First-principles data

crystal; symmetry; functional; remark; V/N [Å3/atom]
ordered In0.6Ga0.4As0.2Sb0.8; R3m; PET-OMAD-S (machine-learned potential); -; 30.9
Co3Nb2; I4/mmm; DFT (r2SCAN); doubtful: a missing or small moment may come from starting with too little spin, or none; 13.3